CuAu-I ordered In₀.₅Ga₀.₅As [P4̄m2, tetragonal], Ta substituting for Ga (Ta_{Ga}), ordered alloy, lowest-energy configuration for each charge state by HSE06 (remark: not checked against measurements) → relaxation volume for q = +1, EF at the VBM 7.8 Å3, relaxation volume in charge state +1 with the Fermi level at the conduction band minimum 24.5 Å3, ∂E^f/∂ε_biax, (001) plane, tensile ε > 0, q = +1, EF = VBM -90 meV/%, uniaxial-stress strain coefficient of the formation energy along [100], indexed in the tetragonal cell, tensile strain positive, q = +1, Fermi energy at the valence-band edge -44 meV/%
the reaction O2* → 2 O* on Rh(211) precovered with 5.6 Cl per nm², 1.07 nm² cell by harmonic transition-state theory on RPBE//rev-vdW-DF2 (remark: the saddle is mainly another motion than the bond's breaking) → common logarithm of the rate constant of the back reaction in s⁻¹ per site, at 300 °C and unit coverages -2.0